{"compound": "BaSrNiF6", "space_group": "P3m1", "method": "LDA+U", "remark": "doubtful: the cell and its end members may not have kept one structure", "energy of mixing ΔE_mix (reference states: Ba2NiF6 and Sr2NiF6, both in space group P-3m1) [meV per atom]": 14.53}